Calculated properties

| compound | space group | case | functional | remark | result |
|---|---|---|---|---|---|
| monoclinic Al3Sc4N7 | C2/m, no. 12 | - | DFT-r2SCAN | - | lattice parameter along the a axis 13.48 Å; b-axis lattice constant 3.036 Å; lattice constant c 7.481 Å |
| TiDyGe | - | (001) surface slab, roughly 8 angstroms thick | DFT-PBEsol | - | magnetic moment per atom 1.69 Bohr magnetons per atom |
| rhombohedral YLaGeSe | R3m, no. 160 | - | WC | doubtful: it includes the strain energy of another functional's geometry | formation energy per atom -1.44 eV atom⁻¹ |
| Cr2Co2Ni3Pt | Fmmm | - | DFT-r2SCAN | - | computed VBM–CBM gap 0.00 eV |